Calculated properties

Calculations on BN (boron nitride) [P-6m2] with LDA (VWN) (remark: doubtful: the k-points may have missed a band edge, or a crossing of bands) yield a conduction-band effective mass of 0.86 m0.
Calculations on W$_{3}$MoSe$_{6}$Te$_{2}$ [Pmm2] (-2% strain applied along the [001] axis) with PBE+D3(BJ) (remark: doubtful: the k-points may have missed a band edge, or a crossing of bands) yield a conduction-band effective mass of 0.61 m0.
Calculations on GeBi$_{3}$SbTe$_{7}$ [P3m1] ((0001) plane strained biaxially by -2.25%, remaining dimensions unchanged) with DFT (LDA) yield a conduction-band effective mass of 0.10 m0.
Calculations on Hf3Si3N8 [Pm] with PW91 (remark: doubtful) yield a conduction-band effective mass of 0.56 m0.
Calculations on Zn$_{6}$GaAl$_{3}$O$_{12}$ [Cm] (+1% strain applied along the [001] axis) with DFT-PBE yield a conduction-band effective mass of 0.25 m0.
With r2SCAN+D3(BJ), we obtain for Mg2AsCl [P3m1] a conduction-band effective mass of 0.26 m0.
Calculations on Ca3SiTe [P-6m2] with DFT (r2SCAN) yield a conduction-band effective mass of 0.35 m0.
Calculations on Na$_{2}$Nb$_{2}$O$_{3}$S$_{3}$ [R3] with DFT-PBE yield a conduction-band effective mass of 0.95 m0.
With r2SCAN+D3(BJ), we obtain for a free-standing 2D crystal of In$_{6}$Se$_{5}$S (uniaxial strain ε$_{xx}$ = -2%, x ∥ shortest lattice vector) a conduction-band effective mass of 0.21 m0.
Calculations on Hf$_{8}$O$_{13}$ [R-3] with DFT (LDA) (remark: doubtful) yield a conduction-band effective mass of 0.71 m0.
With DFT-PBE, we obtain for BaPbHf$_{2}$O$_{6}$ [Pmm2] (+1.6% strain applied along the [001] axis) a conduction-band effective mass of 0.96 m0.
Calculations on ordered ZnS$_{0.5}$Se$_{0.5}$ [P3m1] (biaxially strained by +1.6% in the (0001) plane) with DFT (LDA) yield a conduction-band effective mass of 0.12 m0.